Crystal	Case	Functional	Remark	Result
NH₂/NH-terminated amorphous Si₃N₄ (4.3 NH₂/nm², 4.3 NH/nm²)	reaction N-H* + MoCl5 → N-MoCl4* + HCl at a full inhibitor layer of phenol (bound by phenol → C6H5O* + H*; 1.7 per nm²), 10 Pa gas pressure, 1.16 nm² cell	transition-state theory on HSE06-D3(BJ)//r2SCAN+rVV10	not checked against measurements; its edge-sharing tetrahedra may be unusually reactive; one patch of a glass that a learned potential made; the slab has a lower form; with estimated vibrations	log10 of the net rate per site in s⁻¹, ignoring competing reactions (250 °C) 4.1; log10 of the net rate per site in s⁻¹, ignoring competing reactions (400 °C) 4.0; log10 of the net rate per site in s⁻¹, ignoring competing reactions (550 °C) 3.3
amorphous HfO₂ surface bearing 6.7 OH groups per nm²	reaction O-H* + MoCl5 → O-MoCl4* + HCl at a full inhibitor layer of acetylacetone (enol) (bound by Hacac + OH* → C5H7O2* + H2O; 3.3 per nm²), 10 Pa gas pressure, 1.19 nm² cell	transition-state theory on optB88-vdW//r2SCAN+rVV10	not checked against measurements; a product has no bond to the surface, and might desorb; a surface atom is drawn up, over an unknown barrier; from a constrained structure, not a true saddle; one patch of a glass that a learned potential made; with estimated vibrations	log10 of the reverse rate constant in s⁻¹ (400 °C) 2.9
clean TiN(100) surface	reaction C2H5O* → C2H4O + H* at a full inhibitor layer of ethanol (bound by EtOH → C2H5O* + ½ H2; 6.7 per nm²), cell footprint 1.78 nm²	transition-state theory on optB88-vdW//r2SCAN+rVV10	r2SCAN+rVV10 missed its lab check on layers' densities and losses; a structure isn't fully relaxed; an approximate top, which may be no true saddle; the reference surface relaxed to a lower form; the saddle may be that of another motion; with estimated vibrations	log10 of the rate constant of the forward reaction in s⁻¹ (250 °C) -12.7
clean C54-TiSi₂(001)	H2O adsorbed on a full inhibitor layer of aniline (bound by aniline → C6H6N* + H*; 4.5 per nm²), cell footprint 1.57 nm²	r2SCAN+rVV10	the slab has a lower form	change in the cell's dipole moment on adsorption (positive if its positive end points outward) 0.11 e Å; change in work function on adsorption -0.13 eV; zero-point correction to the adsorption energy 0.10 eV; harmonic entropy of adsorption (250 °C, 1 bar) -149 J/(mol K)
clean Mo(110) surface	reaction Si(OH)(OtBu)3 → Si(OtBu)3* + OH* (Si(OH)(OtBu)3 = tris(tert-butoxy)(hydroxy)silane) at a full inhibitor layer of butanethiol (bound by BuSH → C4H9S* + ½ H2; 5.9 per nm²), 10 Pa gas pressure, 1.54 nm² cell	transition-state theory on rev-vdW-DF2//r2SCAN+rVV10	not checked against measurements; a structure isn't fully relaxed; a surface atom is drawn up, over an unknown barrier; from a constrained structure, not a true saddle; the final products' energy is unknown; with estimated vibrations	log10 of the net rate per site in s⁻¹, ignoring competing reactions (150 °C) -107.7; log10 of the net rate per site in s⁻¹, ignoring competing reactions (250 °C) -87.8; log10 of the net rate per site in s⁻¹, ignoring competing reactions (350 °C) -74.3
clean W(110) surface	reaction Hf(MeCp)2Me2 → Hf(MeCp)Me2* + MeCp* (Hf(MeCp)2Me2 = dimethylbis(methylcyclopentadienyl)hafnium) at a full inhibitor layer of butanethiol (bound by BuSH → C4H9S* + ½ H2; 6.1 per nm²), less one molecule per cell,, cell footprint 1.48 nm²	optB88-vdW//r2SCAN+rVV10	not checked against measurements; from a constrained structure, not a true saddle; the inhibitors move aside, over an unknown barrier; the reference layer relaxed to a lower form	transition-state energy (relative to the separated reactants) 6.06 eV; activation barrier (from the adsorbed state) 6.97 eV
amorphous SiO2 with 4.1 OH per nm²	reaction O-[C4H12NSi]* + Mo(NMe2)4 → O-Mo(NMe2)3* + [C4H12NSi]NMe2 (Mo(NMe2)4 = tetrakis(dimethylamido)molybdenum) at a full inhibitor layer of bis(dimethylamino)dimethylsilane (bound by SiMe2(NMe2)2 + H* → SiC4H12N* + C2H7N; 2.1 per nm²), less one molecule per cell,, 1.45 nm² cell	optB88-vdW//r2SCAN+rVV10	not checked against measurements; one patch of a glass that a learned potential made; the reference layer relaxed to a lower form; the slab has a lower form	reaction energy (from the separated reactants to the adsorbed products) -0.17 eV; reaction energy (from the separated reactants to the separated products) 0.76 eV
amorphous Al₂O₃ surface bearing 7.2 OH groups per nm²	MoCl5 adsorbed on a full inhibitor layer of trimethoxy(phenyl)silane (bound by SiPh(OMe)3 + H* → SiC8H11O2* + CH4O; 1.8 per nm²), less one molecule per cell,, 10 Pa gas pressure, 1.11 nm² cell	transition-state theory on r2SCAN+rVV10	not checked against measurements; one patch of a glass that a learned potential made; the slab has a lower form; with estimated vibrations	log10 of the equilibrium fractional coverage by the intact molecule, ignoring reactions (400 °C) -1.7
clean Cu(111) surface	reaction HfCl4 → HfCl3* + Cl* at a full inhibitor layer of 1,3-diisopropylimidazol-2-ylidene (bound by IiPr → IiPr*; 1.3 per nm²), less one molecule per cell,, cell footprint 1.48 nm²	r2SCAN+rVV10	-	reacting Hf-Cl distance at the transition state 3.07 Å; reacting Cl-Cu distance at the transition state 2.37 Å
hydroxylated monoclinic ZrO2(-111), with 4.5 bridging OH per nm²	reaction O-H* + Ru(EtCp)(dmpd) → O-Ru(dmpd)* + EtCpH (Ru(EtCp)(dmpd) = (2,4-dimethylpentadienyl)(ethylcyclopentadienyl)ruthenium), 1.33 nm² cell	optB88-vdW//r2SCAN+rVV10	not checked against measurements	reaction energy (from the separated reactants to the adsorbed products) -0.18 eV; reaction energy (from the separated reactants to the separated products) 1.46 eV; desorption energy of the gaseous product 1.64 eV
clean Ru(0001) surface	reaction CoCp2 → C10H9Co* + H* (by C-H scission; CoCp2 = bis(cyclopentadienyl)cobalt) at a full inhibitor layer of acetic acid (bound by AcOH → C2H3O2* + ½ H2; 7.6 per nm²), 10 Pa gas pressure, 1.57 nm² cell	transition-state theory on r2SCAN+rVV10	not checked against measurements; from a constrained structure, not a true saddle; the final products' energy is unknown; the inhibitors move aside, over an unknown barrier; with estimated vibrations	log10 of the net rate per site in s⁻¹, ignoring competing reactions (150 °C) -60.2; log10 of the net rate per site in s⁻¹, ignoring competing reactions (250 °C) -48.8; log10 of the net rate per site in s⁻¹, ignoring competing reactions (350 °C) -41.1
wz-CoO(0001) with 5.7 bridging OH nm⁻², as a model of the native oxide on cobalt	reaction Ru(tmm)(CO)3 → C7H5O3Ru* + H* (by C-H scission, and then H2O leaves to the gas; Ru(tmm)(CO)3 = tricarbonyl(trimethylenemethane)ruthenium) at a full inhibitor layer of butanethiol (bound by BuSH + OH* → C4H9S* + H2O; 5.7 per nm²), less one molecule per cell,, cell footprint 1.40 nm²	r2SCAN+rVV10	not checked against measurements; from a constrained structure, not a true saddle; the highest top is that of the by-product's leaving; the true top may be higher	transition-state energy (relative to the separated reactants) 2.97 eV; activation barrier (from the adsorbed state) 3.47 eV; energy of an earlier top, at which the bonds change (relative to the separated reactants) 1.93 eV
amorphous MoO₃, OH coverage 4.1 nm⁻² (native MoOx model)	reaction O-H* + HfCl4 → O-HfCl3* + HCl at a full inhibitor layer of ethanol (bound by EtOH + OH* → C2H5O* + H2O; 3.4 per nm²), less one molecule per cell,, cell footprint 1.46 nm²	r2SCAN+rVV10	not checked against measurements; from a constrained structure, not a true saddle; one patch of a glass that a learned potential made; the products lie above the transition state	transition-state energy (relative to the separated reactants) -0.68 eV; shift of the transition-state energy by the inhibitor (inhibited less uninhibited surface, each at its best site) 0.00 eV
disordered RuO2 layer on Ru(0001), with 3.8 OH per nm² (a model of ruthenium's native oxide)	trimethylaluminium adsorbed, 1.57 nm² cell	transition-state theory on r2SCAN+rVV10	not checked against measurements; a lower, reacted state exists; includes a change of the surface's moments; includes a rearrangement of the surface; one patch of a glass that a learned potential made	Arrhenius activation energy of molecular desorption (250 °C) 2.17 eV; log10 of the prefactor of molecular desorption in s⁻¹ (250 °C) 19.8; log10 of the rate constant of molecular desorption in s⁻¹ (150 °C) -6.1; log10 of the rate constant of molecular desorption in s⁻¹ (250 °C) -1.1; log10 of the rate constant of molecular desorption in s⁻¹ (350 °C) 2.3; log10 of the rate constant of molecular desorption in s⁻¹ (450 °C) 4.7
amorphous WO3 with 4.1 OH per nm² (a model of tungsten's native oxide), carrying the product of O-H* + Ru(dmpd)2 → O-Ru(dmpd)* + Hdmpd	reaction Ru(dmpd)* + H2 → RuH(dmpd)* + H* (with that H on an atom that held the fragment), cell footprint 1.46 nm²	r2SCAN+rVV10	not checked against measurements; one patch of a glass that a learned potential made; the path was followed in a higher electronic state; the precursor's own reaction is doubtful	reaction energy (from the separated reactants to the adsorbed products, with the surface annealed) 0.42 eV
Si0.5Ge0.5(100), with OH on each dimer's Si and H on its Ge, on alternate sides of the row	reaction Ge-H* + MoCl5 → Ge-MoCl4* + HCl at a full inhibitor layer of (dimethylamino)trimethylsilane (bound by SiMe3(NMe2) + H* → SiC3H9* + C2H7N; 3.3 per nm²), less one molecule per cell,, 1.22 nm² cell	rev-vdW-DF2//r2SCAN+rVV10	not checked against measurements; one random arrangement of the alloy	reaction energy (from the separated reactants to the separated products) -0.04 eV
clean Co(0001) surface	bis(ethylcyclopentadienyl)ruthenium adsorbed on a full inhibitor layer of acetic acid (bound by AcOH → C2H3O2* + ½ H2; 6.8 per nm²), less one molecule per cell,, cell footprint 1.47 nm²	r2SCAN+rVV10	not checked against measurements	molecular adsorption energy (negative if bound) -0.52 eV
Si(100)-(2×1), with one Cl on each dimer atom	MoCl5 adsorbed, 1.18 nm² cell	optB88-vdW//r2SCAN+rVV10	not checked against measurements	molecular adsorption energy (negative if bound) -0.51 eV
bare cubic TaN(100), distorted	butanethiol adsorbed, 1.54 nm² cell	transition-state theory on r2SCAN+rVV10	not checked against measurements; a structure isn't fully relaxed; the ideal slab's distortion is peculiar to this cell	Arrhenius activation energy of molecular desorption (250 °C) 1.29 eV; log10 of the prefactor of molecular desorption in s⁻¹ (250 °C) 17.8; log10 of the rate constant of molecular desorption in s⁻¹ (150 °C) 2.5; log10 of the rate constant of molecular desorption in s⁻¹ (250 °C) 5.4; log10 of the rate constant of molecular desorption in s⁻¹ (350 °C) 7.4; log10 of the rate constant of molecular desorption in s⁻¹ (450 °C) 8.8
hydroxylated hexagonal La2O3(0001), with 10.0 OH per nm²	reaction C4H9S* + H* → BuSH at a full inhibitor layer of butanethiol (bound by BuSH + OH* → C4H9S* + H2O; 5.8 per nm²), 1.20 nm² cell	transition-state theory on r2SCAN+rVV10	this method missed its lab check on layers' densities and losses; the slab has a lower form; the surface has many forms, and lower ones may exist	log10 of the rate constant of desorption of the gaseous product in s⁻¹ (250 °C) 10.4
amorphous Si2N2O with 1.7 NH2, 3.4 OH and 3.4 NH per nm²	reaction N-H* + Ru(EtCp)2 → N-Ru(EtCp)* + EtCpH (Ru(EtCp)2 = bis(ethylcyclopentadienyl)ruthenium) at a full inhibitor layer of (dimethylamino)trimethylsilane (bound by SiMe3(NMe2) + H* → SiC3H9* + C2H7N; 2.5 per nm²), 1.18 nm² cell	optB88-vdW//r2SCAN+rVV10	not checked against measurements; its edge-sharing tetrahedra may be unusually reactive; one patch of a glass that a learned potential made; the slab has a lower form	reaction energy (from the separated reactants to the adsorbed products) 2.01 eV; reaction energy (from the separated reactants to the separated products) 2.58 eV
amorphous Ta₂O₅ surface bearing 4.7 OH groups per nm²	reaction O-H* + SiMe3(NMe2) → O-SiMe3* + HNMe2 (SiMe3(NMe2) = (dimethylamino)trimethylsilane), 10 Pa gas pressure, 1.27 nm² cell	transition-state theory on ωB97M-V//r2SCAN+rVV10	not checked against measurements; one patch of a glass that a learned potential made; the slab has a lower form	Arrhenius activation energy of desorption of the gaseous product (250 °C) 0.40 eV